- ordered In0.5Ga0.5AlS3 (space group Pm, #6): r2SCAN+D3(BJ) (remark: doubtful: it includes the strain energy of another functional's geometry) heat of formation -1.0 eV atom⁻¹
- zinc-blende ZnTe, (1 1 0)-oriented surface, 8.6 Å thick layer: GGA-PBE calculated direct band gap 1.902 eV [lab value: bulk ZnTe (F-43m): band gap = 2.26 eV (bulk)]